Calculated properties

hexagonal PdMgLa (space group P-62m) | DFT (r2SCAN) | crystal density 6.21 g/cm^3 | energy above the lowest-energy combination of other phases -10 meV/atom | cohesive energy per atom 3.91 eV/atom | electronic density of states at the Fermi level N(EF) 0.72 per eV per atom
Sc11Mg9Ni4 (space group Cmmm) | DFT (r2SCAN) | crystal density 3.18 g/cm^3 | energy above the lowest-energy combination of other phases 11 meV/atom | cohesive energy per atom 3.45 eV/atom | electronic density of states at the Fermi level N(EF) 0.95 per eV per atom